When hexagonal GaAlSiO4 (P6_3, #173) is calculated with r2SCAN, the mass density is 3.11 g/cm3 and the cohesive energy is 5.78 eV per atom.
When cubic Li3Co4Si8 (Pm-3m, #221) is calculated with PBEsol, the magnetic moment is 0.00 Bohr magnetons per atom.
We ran r²SCAN+rVV10 on HgIn4Te3 (P2/c) and found that its mean atomic volume is 29.2 Å³ per atom.
We ran r2SCAN on cubic LiYPt2 (Fm-3m, #225) and found that its mass density is 11.29 g/cm3, its energy relative to the most stable decomposition products is 80 meV/atom, its cohesive energy is 5.20 eV per atom and its density of states at the Fermi energy is 0.27 per eV per atom.
We ran r²SCAN+rVV10 on hexagonal LiMg4Ru2H13 (P6_3/mmc, #194) and found that its bulk modulus B0 is 68 GPa.
We ran HSE06 on GeSe2 (I-42d) and found that its magnetic moment is 0.00 Bohr magnetons per atom.
We ran r²SCAN+rVV10 on Ba2CeThAs4 (Imma) and found that its magnetic moment is 0.00 Bohr magnetons per atom.
We ran r2SCAN on AgPb2Cu2(AsO4)3 (I41/a) (remark: the magnetic order is undecided) and found that its maximum on-site magnetic moment is 0.70 Bohr magnetons, its net magnetization is 0.09 T and its energy advantage of parallel spin alignment over the best alternative arrangement is 1 meV per magnetic atom.
We ran r2SCAN on pyrochlore bismuth tin oxide (Fd-3m, #227) and found that its ΔHf is -1.61 eV per atom.
We ran r2SCAN on the (0001) surface of ScGaRh2O6 (R3) and found that its specific surface energy is 1.13 J m-2.
We ran r²SCAN+rVV10 on trigonal NaBaInTe2 (P3m1, #156) and found that its ΔHf is -1.13 eV per atom.
We ran r2SCAN on a tetragonal CoZnInGa(310) slab (P4_2nm, #102) (NM calculation) and found that its specific surface energy is 1.26 J m-2.
When cubic Cu6TaNbTe8 (F-43m, #216) is calculated with r2SCAN, the shear modulus μ is 23 GPa and the E is 57 GPa.
When B2O3 (Cc) is calculated with r2SCAN, the bulk modulus B0 is 190 GPa. Experiment gives B2O3 (amorphous) a bulk modulus of 12.83 GPa (adiabatic, from measured elastic constants, Brillouin scattering).
We ran DD-r²SCANH with spin-orbit coupling on Ge5As4P25 (P-1) and found that its computed band-gap energy is 0.81 eV.
We ran r2SCAN on an orthorhombic Hf2TaAl(041) slab (Cmcm, #63) and found that its vacuum work function is 3.91 eV.
We ran HSE06 on tetragonal Ba3Cu2Sn2Se8 (I-42d, #122) and found that its mean atomic volume is 29.7 Å³ per atom.
We ran r2SCAN on a triclinic CdSnP8(1-10) slab (P-1, #2) and found that its specific surface energy is 0.30 J m-2.
We ran r2SCAN on SrAl2GeO6 (P312) and found that its ΔHf is -2.85 eV per atom.
When NdCrOSeS (C2/m) is calculated with r2SCAN, the mean atomic volume is 17.7 Å³ per atom.
When rhombohedral SrCaSn2N4 (R-3m, #166) is calculated with r²SCAN+rVV10, the mass density is 6.42 g/cm3 and the cohesive energy is 4.38 eV per atom.
When tetragonal ZnBeTe2 (P-4m2, #115) is calculated with HSE06, the computed band-gap energy is 2.37 eV.
When tetragonal Hg4ZnAs2Br4 (I-4, #82) is calculated with r²SCAN+rVV10, the mean atomic volume is 32.8 Å³ per atom.
We ran r2SCAN on Tl2MgNiAl4F18 (P-1) and found that its bulk modulus B0 is 56 GPa.